Compound & Space group & System & Method & Remark & Result \\
\hline
ScCoGe & P-62m & (10-10) surface, 16.5 Å film & DFT-HSE06 & - & calculated band-gap energy 0.00 eV \\
Ge$_{3}$SiTiW & C2 & (1 0 0) facet, 6.3 Å film & DFT-PBEsol & - & calculated band-gap energy 0.00 eV \\
InGaAl4P6 & P3m1 & neutral In-on-P antisite (site 5 of 6), 36-atom cell, from the pure elements & DFT-PBEsol & - & formation energy 4.10 eV \\
LiMnPO5 & P-1 & neutral O vacancy (site 4 of 5), 32-atom cell, from the pure elements & DFT-r2SCAN & - & formation energy 2.80 eV \\
1T-TiS2 & P-3m1 & Ru substituting for Ti, 1 in 9 & DFT-r2SCAN & doubtful: the moment doesn't fit the electron count, so bands are partly filled on this k-mesh & net spin magnetisation per cell 1.75 μB; largest atomic spin magnetic moment 0.972 μB \\
MoN$_{3}$Y & P2$_{1}$/m & - & DFT-r2SCAN & - & formation enthalpy -1.11 eV per atom \\
chalcopyrite BeGeN$_{2}$ & - & - & DFT-PBEsol & doubtful & electron effective mass 0.37 m_0 \\
AuSbSrTe$_{3}$ & P2$_{1}$/m & (0 1 0) facet, 4.4 Å film & DFT-r2SCAN & - & surface energy σ 0.28 J/m² \\